With hybrid DFT (HSE06), we obtain for BaMgZr2O6 (I-42m) (remark: doubtful: the cell and its end members may not have kept one structure) an energy of mixing from BaZrO3 and MgZrO3 in the I4/mcm structure of -6.960 meV/atom.